When Au3Cd2 [C2/m] is calculated with PET-OMat-S (machine-learned potential), the atomic volume is 19.1 Å³ per atom.